Formula & System & Functional & Remark & Infrared intensity (per cell, field normal to the surface) [km/mol] \\
\hline
amorphous SiO₂ slab bearing 4.1 OH per square nanometer of surface & band of the O-H stretch of hydrogen-bonded OH bonded to Si (the higher in wavenumber of 2 such; one mode per cell) at the reacting site before the step O-H* + SiMe3(NEt2) → O-SiMe2(NEt2)* + CH4, computational cell 1.5 nm² in area & r²SCAN+rVV10 & not checked against measurements; one small patch, and a learned potential made the glass & 12 \\